Calculated properties

Task: estimate the r²SCAN + Landauer transport result for the Σ19 (532)[-111] symmetric tilt grain boundary in bcc W (remark: this method missed its lab check).
Answer: area-normalized resistance 1.18 fΩ m², electron reflection coefficient R (mean) 49.5 % and area-normalized Landauer conductance 0.4213 ×10¹⁵ S/m²